First-principles data

crystal & symmetry & theory & calculated smallest direct gap [eV] \\
\hline
InAl2As3 & Imm2 & PBEsol & 1.028 \\